Formula & Space group & Method & Result \\
\hline
Co4S5 & No. 82 & PBE, unrelaxed & PBE average altermagnetic splitting 0.083 eV; maximal altermagnetic spin-splitting energy at the GGA-PBE level 0.34 eV; direction-maximized transport spin polarization P_max (GGA-PBE) 42 %; maximum local magnetic moment (PBE) 1.15 Bohr magnetons \\
CuCl2 & C2/c & PBE, unrelaxed & PBE average altermagnetic splitting 0.079 eV; maximal altermagnetic spin-splitting energy at the GGA-PBE level 0.30 eV; maximum local magnetic moment (PBE) 0.50 Bohr magnetons \\
LiCr2F6 & P42nm & PBE, unrelaxed & PBE average altermagnetic splitting 0.017 eV; maximal altermagnetic spin-splitting energy at the GGA-PBE level 0.05 eV; direction-maximized transport spin polarization P_max (GGA-PBE) 28 %; maximum local magnetic moment (PBE) 2.97 Bohr magnetons \\
Mn2CoO6 & No. 136 & PBE, unrelaxed & PBE average altermagnetic splitting 0.068 eV; maximal altermagnetic spin-splitting energy at the GGA-PBE level 0.41 eV; direction-maximized transport spin polarization P_max (GGA-PBE) 4 %; maximum local magnetic moment (PBE) 2.05 Bohr magnetons \\